DFT results

We ran r2SCAN ΔSCF on r2SCAN+rVV10 geometries on an I atom (bonded to Si, and to Ta of the surface; one of 2 alike) of intact adsorbed SiH2I2 on distorted form of the adsorbate-free c-TaN(100) surface (θ = 0.65 nm⁻²) (remark: its lab check passed, but had no case like this; the thin slab distorts; the surface is metastable, as it has a lower form; the slab is probably too thin, so it may be 0.4 eV off; at best metastable, as a reacted form is lower) and found that its binding energy of the I 3d5/2 photoemission line (zero at the Fermi level, calibrated using one measured line) is 620.40 eV.
We ran HSE06 ΔSCF on r2SCAN+rVV10 geometries on an I atom (bonded to Ga; accepting an H bond from O; one of 3 alike) of intact adsorbed GaI3 on α-cristobalite SiO2(101) with 4.9 single silanols per nm² (coverage 0.61 per nm²) (remark: its lab check passed, but had no case like this) and found that its I 3d5/2 binding energy (referenced to the vacuum level of the adsorbate-free surface, calibrated to one measured line) is 625.60 eV.
We ran RPBE ΔSCF on r2SCAN+rVV10 geometries on an I atom (bonded to Ti) of intact adsorbed TiI4 on CoSi2(111) without adsorbates, its outer trilayer consisting of one Co plane between two Si planes (θ = 0.91 nm⁻²) (remark: its lab check passed, but had no case like this; partly dissociated, with a bond stretched by over 18%; at best metastable, as a reacted form is lower) and found that its binding energy of the I 3d5/2 photoemission line (zero at the Fermi level, calibrated using one measured line) is 619.14 eV.
When an I atom (in H2ISi; bonded to Si) of reacted SiH2I2 (split into FH2ISi (with F from the slab, with no bond to the surface) and I (on Ti)) on F-covered anatase TiO2(101) surface with 5.2 nm⁻² terminal and 5.2 nm⁻² bridging F (θ = 0.86 nm⁻²) is calculated with HSE06 ΔSCF on r2SCAN+rVV10 geometries (remark: its lab check passed, but had no case like this; other products may be lower), the I 3d5/2 binding energy (referenced to the vacuum level of the adsorbate-free surface, calibrated to one measured line) is 626.17 eV.
We ran RPBE ΔSCF on r2SCAN+rVV10 geometries on an I atom (bonded to 3 Rh of the surface) of reacted TiI4 (split into I3Ti (on Rh) and I (on Rh)) on clean Rh(111) (θ = 1.01 nm⁻²) (remark: its lab check passed, but had no case like this; other products may be lower) and found that its binding energy of the I 3d5/2 photoemission line (zero at the Fermi level, calibrated using one measured line) is 619.76 eV.
When an I atom (bonded to Hf, and to 2 Hf of the surface) of intact adsorbed HfI4 on bare monoclinic-phase HfO2 (-111) substrate (θ = 0.76 nm⁻²) is calculated with HSE06 ΔSCF on r2SCAN+rVV10 geometries (remark: its lab check passed, but had no case like this), the I 3d5/2 binding energy (referenced to the vacuum level of the adsorbate-free surface, calibrated to one measured line) is 624.70 eV.